First-principles data

formula & symmetry & case & method & remark & surface energy per unit area [J m-2] & experiment \\
\hline
chalcopyrite-type NaPN$_{2}$ & - & (001) face & DFT-r2SCAN & - & 1.87 & - \\
AlTi$_{4}$N$_{5}$ & P3m1, trigonal & (10$\bar{1}$3) face & DFT-r2SCAN & - & 1.46 & - \\
La$_{7}$Te$_{8}$ & Fm$\bar{3}$m, cubic & (100) face & r²SCAN+rVV10 & - & 0.56 & - \\
AgCu$_{2}$TaSe$_{4}$ & P$\bar{4}$2m, tetragonal & (100) face & DFT-r2SCAN & - & 0.42 & - \\
LiTl$_{2}$FeF$_{6}$ & Fm$\bar{3}$m, cubic & (111) face & DFT-r2SCAN & - & 0.27 & - \\
Y$_{2}$CS & P6$_{3}$/mmc, hexagonal & (10$\bar{1}$3) face & DFT-r2SCAN & may be polar & 1.47 & - \\
Sn$_{2}$TeSe & P2$_{1}$, monoclinic & (010) face & r²SCAN+rVV10 & - & 0.26 & - \\
Rb2KAg9Au6 & P6/mmm & (11-20) surface & DFT-r2SCAN & - & 0.70 & - \\
Ba$_{3}$GaO$_{5}$ & I4/mcm, tetragonal & (100) face & DFT-r2SCAN & - & 0.55 & - \\
PbSe$_{3}$ & P2$_{1}$/m, monoclinic & (10$\bar{3}$) face & r²SCAN+rVV10 & - & 0.26 & - \\
Ta$_{4}$Ga$_{2}$C & Fd$\bar{3}$m, cubic & (110) face & DFT-r2SCAN & - & 2.52 & - \\
K2Hf3O6(O2) & P21/m & (001) surface & DFT-r2SCAN & may be polar & 1.06 & - \\
BiGeTe$_{3}$ & R$\bar{3}$, rhombohedral & (0001) face & DFT-r2SCAN & - & 0.04 & - \\
CsLiGa$_{2}$S$_{2}$Cl$_{4}$ & P1, triclinic & (010) face & DFT-r2SCAN & - & 0.22 & - \\
AgZn$_{2}$AlTe$_{4}$ & I$\bar{4}$2m, tetragonal & (101) face & r²SCAN+rVV10 & - & 0.50 & - \\
wurtzite indium(III) phosphide & - & (21$\bar{3}$0) face & r²SCAN+rVV10 & - & 0.77 & InP (F-43m): surface energy = 0.86 J/m² (single crystal, (110) face, indentation bend fracture) \\
YCu$_{2}$Si$_{2}$ & I4/mmm, tetragonal & (112) face & DFT-PBEsol & - & 1.65 & - \\
Na$_{7}$SBr$_{2}$ & P4/mmm, tetragonal & (103) face & r²SCAN+rVV10 & - & 0.14 & - \\
TlNbI$_{3}$Br$_{2}$Cl & Cc, monoclinic & (11$\bar{1}$) face & r²SCAN+rVV10 & - & 0.13 & - \\
Cd$_{2}$In$_{6}$Sn$_{2}$AsP$_{9}$ & C2, monoclinic & (11$\bar{1}$) face & r²SCAN+rVV10 & may be polar & 0.90 & - \\
Zn$_{2}$HfTiN$_{4}$ & Pc, monoclinic & (11$\bar{2}$) face & DFT-r2SCAN & - & 1.91 & - \\
LaZnO & R$\bar{3}$m, rhombohedral & (0001) face & DFT-r2SCAN & - & 0.99 & - \\
Sr5Ge2N6 & C2/c & (201) surface & DFT-r2SCAN & perhaps lowered by a distortion & 0.94 & - \\
InSnTaO$_{6}$ & P4$_{2}$nm, tetragonal & (201) face & DFT-r2SCAN & - & 1.48 & - \\